| Crystal | Space group | Method | Remark | Mixing enthalpy with respect to P21/m BaSrTiSe₄ and P21/m BaSrTiTe₄ [meV/atom] |
|---|---|---|---|---|
| BaSe₂SrTe₂Ti | P2₁ | optB88-vdW | doubtful: the cell and its end members may not have kept one structure | 0.074 |
| Ba2Sr2Ti2Te7Se | P1 | GGA-PBEsol | doubtful: the cell and its end members may not have kept one structure | -2.409 |